formula  space group  system  functional  result
C  R-3m  +1.2% shear strain between [1-100] and [0001]  LDA  strain energy per atom -0.041 meV atom⁻¹; τ -0.065 GPa
ordered Ba0.75Sr0.25O  Pm-3m  +1.5% shear strain between [110] and [001]  optB88-vdW  strain energy per atom 0.576 meV atom⁻¹; τ 0.598 GPa
Ca3ZnO4  Cmmm  -1.6% uniaxial strain along [001]  LDA  strain energy per atom 1.648 meV atom⁻¹; uniaxial stress (tension positive) -2.743 GPa
B4PAs2Sb  Pmm2  +0.5% biaxial strain in the (100) plane  PBEsol+D3(BJ)  strain energy per atom 0.706 meV atom⁻¹; mean in-plane stress σ∥ (positive = tensile) 1.790 GPa